Crystal & System & Theory & Remark & Segregation energy at the most stable site, relative to a substitutional site in bulk Cu (negative = favorable segregation) [eV] \\
\hline
fcc Cu Σ17(410)[001] STGB with a solute P atom & solute concentration at the boundary of 1 atom/0.79 nm² & RPBE & the same calculation in r2SCAN missed its lab check & -0.67 \\